Calculated properties

* CaMg3Bi3 in #148, V(Mg)[0] center, 28 atoms per supercell, pure elements as reference: SevenNet-l3i5 (machine-learned potential) formation enthalpy 1.9 eV
* Y5Rh2Pd in Fmmm, neutral Pd-on-Rh antisite, 32-atom cell, from the pure elements: PET-OMat-S (machine-learned potential) formation enthalpy 0.1 eV
* Ca4ZnAl in P4/mmm, neutral Al-on-Ca antisite (4-fold site), 24-atom cell, from the pure elements: HSE06 hybrid DFT (remark: doubtful: it includes the strain energy of another functional's geometry) formation enthalpy -0.1 eV
* K2NaTlI4 in #10, V(K)[0] center (site 2 of 2), 32 atoms per supercell, pure elements as reference: optB88-vdW (remark: doubtful: it includes the strain energy of another functional's geometry) formation enthalpy 4.4 eV
* SrAu4Sb in #216, Au(Sb)[0] center, 24 atoms per supercell, pure elements as reference: optPBE-vdW formation enthalpy -0.2 eV
* In3GaTeSe3 in Pmn21, neutral Ga interstitial, 32-atom cell, from the pure elements: r2SCAN+D3(BJ) (remark: doubtful) formation enthalpy 1.4 eV
* RbLiSe in P4/nmm, neutral H interstitial, 24-atom cell, from the pure elements: SevenNet-0 (machine-learned potential) formation enthalpy 1.7 eV
* NaBiZr2O6 in #12, V(O)[0] center (3-fold site), 30 atoms per supercell, pure elements as reference: DFT (PBEsol) formation enthalpy 4.5 eV
* Ga8N7P in #8, V(N)[0] center (site 4 of 5), 32 atoms per supercell, pure elements as reference: HSE06 hybrid DFT (remark: doubtful: it includes the strain energy of another functional's geometry) formation enthalpy 3.0 eV
* HgCdSeTe in #160, V(Te)[0] center, 28 atoms per supercell, pure elements as reference: PET-OMat-S (machine-learned potential) formation enthalpy 1.3 eV
* Pb3Se2Te in P2/m, neutral Pb vacancy (site 4 of 4), 24-atom cell, from the pure elements: HSE06 hybrid DFT (remark: doubtful: it includes the strain energy of another functional's geometry) formation enthalpy 2.6 eV
* Sn7Si5 in Pm, neutral Sn-on-Si antisite (site 4 of 5), 24-atom cell, Si-rich: DFT-LDA (remark: doubtful: it includes the strain energy of another functional's geometry) formation enthalpy -0.5 eV